DFT results

When Ti₂Ni₂GaSb (space group I-42d, #122) is calculated with r2SCAN shifted to the HSE06 gap, the refractive index n (λ → ∞) is 4.64, the high-frequency dielectric constant ε_∞ is 21.5, the RI at 589 nm is 4.75, the long-wavelength refractive-index anisotropy is 0.006, the double refraction for 589 nm light is 0.712 and the threshold energy for direct absorption of 1 per micrometer is 1.04 eV.
When CsRhF4 (space group P-1) is calculated with r2SCAN shifted to the HSE06 gap, the refractive index n (λ → ∞) is 1.59, the high-frequency dielectric constant ε_∞ is 2.54, the RI at 589 nm is 1.61, the long-wavelength refractive-index anisotropy is 0.045, the double refraction for 589 nm light is 0.050 and the Abbe number V_d is 47.
We ran r2SCAN+U shifted to the HSE06 gap on Na₄CoPd₃O₈ (space group C2/m, #12) and found that its refractive index n (λ → ∞) is 2.63, its high-frequency dielectric constant ε_∞ is 6.93, its RI at 589 nm is 3.11, its long-wavelength refractive-index anisotropy is 0.767, its double refraction for 589 nm light is 1.254 and its threshold energy for direct absorption of 1 per micrometer is 1.71 eV.
We ran r2SCAN+rVV10 shifted to the HSE06 gap on CsTaS₃ (space group Pnma, #62) and found that its refractive index n (λ → ∞) is 2.38, its high-frequency dielectric constant ε_∞ is 5.66, its RI at 589 nm is 2.66, its long-wavelength refractive-index anisotropy is 0.271, its double refraction for 589 nm light is 0.411 and its threshold energy for direct absorption of 1 per micrometer is 2.32 eV.
We ran r2SCAN+rVV10 shifted to the HSE06 gap on Ba3AsN (space group P63/mmc) and found that its refractive index n (λ → ∞) is 2.91, its high-frequency dielectric constant ε_∞ is 8.44, its RI at 589 nm is 3.56, its long-wavelength refractive-index anisotropy is 0.117, its double refraction for 589 nm light is 0.055 and its threshold energy for direct absorption of 1 per micrometer is 1.70 eV.
We ran r2SCAN+U shifted to the HSE06 gap on K2NiPuO6 (space group I4/mmm) and found that its refractive index n (λ → ∞) is 3.05, its high-frequency dielectric constant ε_∞ is 9.31, its RI at 589 nm is 2.46, its long-wavelength refractive-index anisotropy is 0.995, its double refraction for 589 nm light is 0.053 and its threshold energy for direct absorption of 1 per micrometer is 1.30 eV.
We ran r2SCAN shifted to the HSE06 gap on Sr₃TiGe₂O₉ (space group P-3m1, #164) and found that its refractive index n (λ → ∞) is 2.04, its high-frequency dielectric constant ε_∞ is 4.14, its RI at 589 nm is 2.08, its long-wavelength refractive-index anisotropy is 0.001, its double refraction for 589 nm light is 0.002 and its Abbe number V_d is 30.
We ran r2SCAN shifted to the HSE06 gap on GaMo₄Te₄Se₄ (space group F-43m, #216) and found that its refractive index n (λ → ∞) is 3.51, its high-frequency dielectric constant ε_∞ is 12.3, its RI at 589 nm is 3.84, its threshold energy for direct absorption of 1 per micrometer is 1.15 eV, its theoretical onset–gap separation (E_onset − E_gap) is 0.22 eV and its threshold energy for direct absorption of 10 per micrometer is 1.97 eV.
When Rb2Zn(CO3)2 (space group C2/m) is calculated with r2SCAN shifted to the HSE06 gap, the refractive index n (λ → ∞) is 1.57, the high-frequency dielectric constant ε_∞ is 2.47, the RI at 589 nm is 1.58, the long-wavelength refractive-index anisotropy is 0.125, the double refraction for 589 nm light is 0.132 and the Abbe number V_d is 61.
When Sr₂SnGeSe₄ (space group P2/m, #10) is calculated with r2SCAN+rVV10 shifted to the HSE06 gap, the refractive index n (λ → ∞) is 2.96, the high-frequency dielectric constant ε_∞ is 8.75, the RI at 589 nm is 3.43, the long-wavelength refractive-index anisotropy is 0.118, the double refraction for 589 nm light is 0.233 and the threshold energy for direct absorption of 1 per micrometer is 2.04 eV.
We ran r2SCAN shifted to the HSE06 gap on La5YN6 (space group C2/m) and found that its refractive index n (λ → ∞) is 3.14, its high-frequency dielectric constant ε_∞ is 9.85, its RI at 589 nm is 2.71, its long-wavelength refractive-index anisotropy is 0.043, its double refraction for 589 nm light is 0.056 and its threshold energy for direct absorption of 1 per micrometer is 0.90 eV.
When Li4NiTaO6 (space group C2) is calculated with r2SCAN+U shifted to the HSE06 gap, the refractive index n (λ → ∞) is 2.10, the high-frequency dielectric constant ε_∞ is 4.41, the RI at 589 nm is 2.23, the long-wavelength refractive-index anisotropy is 0.241, the double refraction for 589 nm light is 0.294 and the threshold energy for direct absorption of 1 per micrometer is 2.44 eV.
We ran r2SCAN+rVV10 shifted to the HSE06 gap on Cs4CuP2Cl12 (space group C2/m) and found that its refractive index n (λ → ∞) is 1.94, its high-frequency dielectric constant ε_∞ is 3.76, its RI at 589 nm is 2.17, its long-wavelength refractive-index anisotropy is 0.044, its double refraction for 589 nm light is 0.391 and its threshold energy for direct absorption of 1 per micrometer is 2.24 eV.
When Cs₃(HSeO₄)(SeO₄) (space group P2₁/m, #11) is calculated with r2SCAN shifted to the HSE06 gap, the refractive index n (λ → ∞) is 1.63, the high-frequency dielectric constant ε_∞ is 2.64, the RI at 589 nm is 1.64, the long-wavelength refractive-index anisotropy is 0.046, the double refraction for 589 nm light is 0.048 and the Abbe number V_d is 59.
When C₈H₁₆Cl₂N₄O₂ (space group P2₁, #4) is calculated with r2SCAN+rVV10 shifted to the HSE06 gap, the refractive index n (λ → ∞) is 1.66, the high-frequency dielectric constant ε_∞ is 2.77, the RI at 589 nm is 1.68, the long-wavelength refractive-index anisotropy is 0.122, the double refraction for 589 nm light is 0.131 and the Abbe number V_d is 47.
We ran r2SCAN+rVV10 shifted to the HSE06 gap on strontium nitride bromide (Sr₂NBr) (space group P6₃/mmc, #194) and found that its refractive index n (λ → ∞) is 2.11, its high-frequency dielectric constant ε_∞ is 4.43, its RI at 589 nm is 2.22, its long-wavelength refractive-index anisotropy is 0.026, its double refraction for 589 nm light is 0.025 and its Abbe number V_d is 12.
We ran r2SCAN shifted to the HSE06 gap on GdGaF6 (space group R-3) and found that its refractive index n (λ → ∞) is 1.43, its high-frequency dielectric constant ε_∞ is 2.04, its RI at 589 nm is 1.44, its long-wavelength refractive-index anisotropy is 0.002, its double refraction for 589 nm light is 0.002 and its Abbe number V_d is 110.
When AlAsSe₄ (space group C2/c, #15) is calculated with r2SCAN+rVV10 shifted to the HSE06 gap, the refractive index n (λ → ∞) is 2.50, the high-frequency dielectric constant ε_∞ is 6.24, the RI at 589 nm is 2.90, the long-wavelength refractive-index anisotropy is 0.321, the double refraction for 589 nm light is 0.396 and the threshold energy for direct absorption of 1 per micrometer is 1.97 eV.
We ran r2SCAN+rVV10 shifted to the HSE06 gap on Cs₂KLuCl₆ (space group Fm-3m, #225) and found that its refractive index n (λ → ∞) is 1.65, its high-frequency dielectric constant ε_∞ is 2.72, its RI at 589 nm is 1.67, its Abbe number V_d is 45, its threshold energy for direct absorption of 1 per micrometer is 6.81 eV and its theoretical onset–gap separation (E_onset − E_gap) is 0.15 eV.
When Tl5Nb2S4Cl9 (space group Immm) is calculated with r2SCAN+rVV10 shifted to the HSE06 gap, the refractive index n (λ → ∞) is 2.27, the high-frequency dielectric constant ε_∞ is 5.17, the RI at 589 nm is 2.39, the long-wavelength refractive-index anisotropy is 0.130, the double refraction for 589 nm light is 0.201 and the threshold energy for direct absorption of 1 per micrometer is 2.99 eV.
When C5H4O3N2 (space group Cmc21) is calculated with r2SCAN+rVV10 shifted to the HSE06 gap, the refractive index n (λ → ∞) is 1.79, the high-frequency dielectric constant ε_∞ is 3.21, the RI at 589 nm is 1.84, the long-wavelength refractive-index anisotropy is 0.562, the double refraction for 589 nm light is 0.626 and the Abbe number V_d is 24.
When CaHPO3·H2O (space group P21/c) is calculated with r2SCAN+rVV10 shifted to the HSE06 gap, the refractive index n (λ → ∞) is 1.60, the high-frequency dielectric constant ε_∞ is 2.55, the RI at 589 nm is 1.61, the long-wavelength refractive-index anisotropy is 0.031, the double refraction for 589 nm light is 0.031 and the Abbe number V_d is 73.
When antimony selenide (Sb₂Se₃) (space group C2/m, #12) is calculated with r2SCAN+rVV10 shifted to the HSE06 gap, the refractive index n (λ → ∞) is 4.26, the high-frequency dielectric constant ε_∞ is 18.1, the RI at 589 nm is 5.17, the long-wavelength refractive-index anisotropy is 0.385, the double refraction for 589 nm light is 1.695 and the threshold energy for direct absorption of 1 per micrometer is 1.03 eV. In the lab, Sb2Se3 (Pnma) shows a refractive index of 5.132 (at 633 nm, crystalline state, ellipsometry) and an electronic permittivity of 13.7 (in the basal plane).
We ran r2SCAN+U shifted to the HSE06 gap on Cr₂MoSiO₆ (space group P1, #1) and found that its refractive index n (λ → ∞) is 2.18, its high-frequency dielectric constant ε_∞ is 4.77, its RI at 589 nm is 2.30, its long-wavelength refractive-index anisotropy is 0.065, its double refraction for 589 nm light is 0.141 and its threshold energy for direct absorption of 1 per micrometer is 2.47 eV.
When K4Pa3UN8 (space group R-3m) is calculated with r2SCAN shifted to the HSE06 gap, the refractive index n (λ → ∞) is 2.26, the high-frequency dielectric constant ε_∞ is 5.09, the RI at 589 nm is 2.34, the long-wavelength refractive-index anisotropy is 0.335, the double refraction for 589 nm light is 0.376 and the Abbe number V_d is 21.
When LiBaScSe₃ (space group Cmcm, #63) is calculated with r2SCAN shifted to the HSE06 gap, the refractive index n (λ → ∞) is 2.50, the high-frequency dielectric constant ε_∞ is 6.25, the RI at 589 nm is 2.73, the long-wavelength refractive-index anisotropy is 0.098, the double refraction for 589 nm light is 0.179 and the threshold energy for direct absorption of 1 per micrometer is 2.55 eV.
When C12H22N4O2 (space group Fdd2) is calculated with r2SCAN+rVV10 shifted to the HSE06 gap, the refractive index n (λ → ∞) is 1.69, the high-frequency dielectric constant ε_∞ is 2.86, the RI at 589 nm is 1.74, the long-wavelength refractive-index anisotropy is 0.226, the double refraction for 589 nm light is 0.273 and the Abbe number V_d is 19.
When K2Pu2ZrSe6 (space group C2/m) is calculated with r2SCAN+rVV10 shifted to the HSE06 gap, the refractive index n (λ → ∞) is 2.37, the high-frequency dielectric constant ε_∞ is 5.63, the RI at 589 nm is 2.65, the long-wavelength refractive-index anisotropy is 0.364, the double refraction for 589 nm light is 0.660 and the threshold energy for direct absorption of 1 per micrometer is 2.30 eV.
When Li₂Bi(CO₃)(PO₄) (space group P2₁, #4) is calculated with r2SCAN shifted to the HSE06 gap, the refractive index n (λ → ∞) is 1.77, the high-frequency dielectric constant ε_∞ is 3.12, the RI at 589 nm is 1.80, the long-wavelength refractive-index anisotropy is 0.096, the double refraction for 589 nm light is 0.104 and the Abbe number V_d is 34.
When Sr₄Bi₂O (space group I4/mmm, #139) is calculated with r2SCAN shifted to the HSE06 gap + SOC, the refractive index n (λ → ∞) is 2.91, the high-frequency dielectric constant ε_∞ is 8.46, the RI at 589 nm is 3.30, the long-wavelength refractive-index anisotropy is 0.137, the double refraction for 589 nm light is 0.297 and the threshold energy for direct absorption of 1 per micrometer is 1.15 eV.
We ran r2SCAN+rVV10 shifted to the HSE06 gap on Na₂Pb₂USe₆ (space group C2/m, #12) and found that its refractive index n (λ → ∞) is 2.79, its high-frequency dielectric constant ε_∞ is 7.77, its RI at 589 nm is 3.52, its long-wavelength refractive-index anisotropy is 0.414, its double refraction for 589 nm light is 1.026 and its threshold energy for direct absorption of 1 per micrometer is 2.09 eV.
We ran r2SCAN shifted to the HSE06 gap on RaUSi₂O₈ (space group Cmcm, #63) and found that its refractive index n (λ → ∞) is 1.73, its high-frequency dielectric constant ε_∞ is 3.01, its RI at 589 nm is 1.76, its long-wavelength refractive-index anisotropy is 0.093, its double refraction for 589 nm light is 0.093 and its Abbe number V_d is 48.